r2SCAN on HSE06 geometries predicts that P on Si's site next to P on Si's site in Si2N2O (Cmc21) (charge +1, spin 1/2, about C1 symmetry, nucleus: P with 1 O at 1.50 Å and 3 N at 1.66 Å, part of the defect, 3.44 Å from the atom with the most spin) (remark: this charge is never the stable one; the isotropic part lacks core polarization) has an isotropic ³¹P hyperfine coupling constant of 54.5 MHz and an anisotropic part of the ³¹P hyperfine tensor, (A∥ − a_iso)/2 of 10.4 MHz.
r2SCAN on HSE06 geometries predicts that interstitial H in zinc-blende InP (F-43m) (charge 0, spin 1/2, about C3v symmetry, nucleus: P with 1 H at 1.46 Å and 3 In at 2.57 Å, 3.02 Å from the atom with the most spin) (remark: this charge is never the stable one; the isotropic part lacks core polarization) has an isotropic ³¹P hyperfine coupling constant of 291 MHz and an anisotropic part of the ³¹P hyperfine tensor, (A∥ − a_iso)/2 of -16.1 MHz.
DFT-HSE06 gives substitutional Si on the P site in gallium phosphide (GaP) (charge 0, spin 1/2, about Cs symmetry, nucleus: P with 4 Ga at 2.36 to 2.39 Å, 3.82 Å from the atom with the most spin, mean of 2 alike) (remark: probably depends on the cell's size; sensitive to the k-mesh; the isotropic part lacks core polarization) an isotropic ³¹P hyperfine coupling constant of 25.6 MHz and an anisotropic part of the ³¹P hyperfine tensor, (A∥ − a_iso)/2 of 21.5 MHz.
DD-PBE0 on HSE06 geometries gives the complex formed by substitutional La on the Hf site and substitutional P on the Si site in hafnon (HfSiO4) (charge +1, spin 1/2, about C2v symmetry, nucleus: P with 4 O at 1.53 to 1.54 Å, part of the defect, 5.31 Å from the atom with the most spin) (remark: the isotropic part lacks core polarization) an isotropic ³¹P hyperfine coupling constant of -0.13 MHz and an anisotropic part of the ³¹P hyperfine tensor, (A∥ − a_iso)/2 of -0.19 MHz.
PBEsol on HSE06 geometries gives the complex formed by substitutional B on the C site and substitutional P on the Si site in 3C-SiC (3C polytype, charge +1, spin 1/2, about Cs symmetry, nucleus: P with 3 C at 1.83 Å and 1 B at 1.86 Å, part of the defect, 1.86 Å from the atom with the most spin) (remark: probably depends on the cell's size; the isotropic part lacks core polarization; in a test radical the isotropic part was over 25% off the all-electron value) an isotropic ³¹P hyperfine coupling constant of -27.6 MHz and an anisotropic part of the ³¹P hyperfine tensor, (A∥ − a_iso)/2 of -1.01 MHz.